Calculated properties

Task: estimate the HSE06 result for Zn_La in hexagonal lanthanum(III) oxide (charge +2, spin 3/2, about C3v symmetry, nucleus: La with 7 O at 2.30 to 2.70 Å, 2.7 Å from the atom with the most spin, mean of 3 alike) (remark: a lower, rearranged state exists; the ground state is unsure; the isotropic part lacks core polarization).
Answer: principal ¹³⁹La hyperfine coupling of smallest magnitude -12.8 MHz, intermediate-magnitude principal value of the ¹³⁹La hyperfine tensor -12.8 MHz and largest-magnitude principal value of the HFC tensor A(¹³⁹La) 15.5 MHz

Q: What does PBEsol on HSE06 geometries give for the Hf_Si–Si_N center in beta-silicon nitride (charge 0, spin 1/2, on the N site with 3 Si at a mean 1.74 Å, about C1 symmetry, nucleus: Si with 4 N at 1.71 to 1.76 Å, 3.49 Å from the atom with the most spin)?
A: The spin density integrated over the atom's Voronoi cell is 0.003 electrons.